* Zr3GeO8 in I-42m, As substituting for Ge, 1 in 4: DFT (PBEsol) ΔE_sub 2.98 eV
* 1T-vanadium disulfide, point defect C_S, 1 in 18: DFT (r2SCAN) (remark: doubtful: it includes the strain energy of another functional's geometry) ΔE_sub 3.20 eV
* B1 scandium nitride, point defect Ca_Sc, 1 in 27: PET-OMat-S (machine-learned potential) ΔE_sub 3.18 eV
* Chevrel-phase Mo3Te4, point defect Cl_Te (3-fold site), 1 in 16: DFT (r2SCAN) ΔE_sub -1.10 eV
* ZrSnS3Se in P3m1, point defect Ta_Zr (site 2 of 2), 1 in 6: HSE06+D3(BJ) (remark: doubtful: it includes the strain energy of another functional's geometry) ΔE_sub 2.32 eV
* Ga2Al3As2Sb3 in R3m, point defect Sn_Al (next to 3 As and 1 Sb), 1 in 12: r2SCAN+SOC ΔE_sub 1.32 eV
* Ag4CuIn in P4/mmm, point defect Pd_Ag (13-fold site), 1 in 16: DFT (PBEsol) ΔE_sub -0.38 eV
* Fe2Zr3Si4 in C2/m, point defect Hf_Zr (13-fold site), 1 in 9: DFT-LDA (remark: doubtful: it includes the strain energy of another functional's geometry) ΔE_sub 0.06 eV
* In5AlAs6 in C2, point defect Ga_Al, 1 in 4: PET-OMAD-S+D3(BJ) (machine-learned potential) ΔE_sub 0.21 eV
* MgLaAgIn in F-43m, point defect Sn_In, 1 in 8: DFT (r2SCAN) ΔE_sub -0.20 eV
* ZrPdAs in P63/mmc, point defect Au_Pd, 1 in 12: DFT (r2SCAN) ΔE_sub 1.21 eV
* Cs4CdZnPb2 in C2/m, point defect Al_Zn, 1 in 4: r2SCAN+rVV10 ΔE_sub 0.46 eV
* Sc3MnS6 in R3, point defect Y_Sc (site 1 of 3), 1 in 9: r2SCAN+rVV10 (remark: doubtful: it includes the strain energy of another functional's geometry) ΔE_sub -0.35 eV
* CdSbP in C2, point defect Te_Sb, 1 in 8: r2SCAN+SOC (remark: doubtful: it includes the strain energy of another functional's geometry) ΔE_sub 0.35 eV
* Sn3Ge3Si4 in Cm, As substituting for Ge (next to 1 Ge, 1 Si and 2 Sn), 1 in 9: rev-vdW-DF2 (remark: doubtful: it includes the strain energy of another functional's geometry) ΔE_sub 0.40 eV
* RbHgSbSe3 in P21/c, Au substituting for Hg, 1 in 4: hybrid DFT (HSE06) ΔE_sub 1.32 eV
* Cu2NiAsS4 in I-42m, Mg substituting for Ni, 1 in 4: MACE-MPA-0 (machine-learned potential) ΔE_sub -1.83 eV
* WAl5 in P6322, point defect Zn_Al (site 1 of 3), 1 in 40: DFT (r2SCAN) ΔE_sub 0.58 eV
* Zr6IrSn2 in P-62m, In substituting for Sn, 1 in 6: DFT (r2SCAN) ΔE_sub 0.68 eV
* hexagonal mercuric oxide, point defect As_Hg, 1 in 12: hybrid DFT (HSE06) (remark: doubtful: it includes the strain energy of another functional's geometry) ΔE_sub -0.52 eV
* SrMgH4 in Cmc21, point defect Sc_Sr, 1 in 8: hybrid DFT (HSE06) (remark: doubtful: it includes the strain energy of another functional's geometry) ΔE_sub 1.38 eV
* Sc2Pd2Ge in C2/c, point defect Cu_Pd, 1 in 12: DFT (PBEsol) ΔE_sub 1.00 eV
* V8W in I4/mmm, point defect Cr_V (14-fold site), 1 in 24: DFT (r2SCAN) ΔE_sub 0.18 eV
* Ti2GaC MAX phase, point defect Si_Ga, 1 in 8: r2SCAN+D3(BJ) ΔE_sub -0.21 eV